DFT results

We ran hybrid DFT (HSE06) on a neutral Al vacancy (site 2 of 2) in ScZr12Al3 (P4/mmm, #123) (32-site supercell, all Δμ = 0 relative to the elemental phases) (remark: doubtful: it includes the strain energy of another functional's geometry) and found that its formation energy E_f is 3.98 eV.
When a neutral native Mg interstitial in SrMgPd5P2 (P4/mmm, #123) (36-site supercell, all Δμ = 0 relative to the elemental phases) is calculated with DFT (PBEsol), the formation energy E_f is 2.80 eV.
We ran hybrid DFT (HSE06) on neutral interstitial Xe in BaCo2Ga9 (P6/mmm, #191) (24-site supercell, all Δμ = 0 relative to the elemental phases) (remark: doubtful: it includes the strain energy of another functional's geometry) and found that its formation energy E_f is 8.75 eV.
When a neutral Si vacancy (site 3 of 4) in SnSi7Ge8 (P-42m, #111) (32-site supercell, all Δμ = 0 relative to the elemental phases) is calculated with DFT (PBEsol), the formation energy E_f is 2.14 eV.
When a neutral Ti vacancy in SrLaTi2O6 (I-42m, #121) (40-site supercell, all Δμ = 0 relative to the elemental phases) is calculated with DFT (PBEsol), the formation energy E_f is 4.28 eV.
We ran r²SCAN+SOC on a neutral In-on-Pt antisite in Sc4PtIn3 (P4/mmm) (32-atom cell, from the pure elements) (remark: doubtful: it includes the strain energy of another functional's geometry) and found that its formation energy E_f is 1.89 eV.
When a neutral O vacancy in YSO (Cmce) (36-atom cell, from the pure elements) is calculated with DFT (r2SCAN), the formation energy E_f is 6.87 eV.
When neutral Br on the N site in Li5NBr2 (Immm, #71) (40-site supercell, all Δμ = 0 relative to the elemental phases) is calculated with DFT (PBEsol), the formation energy E_f is 1.70 eV.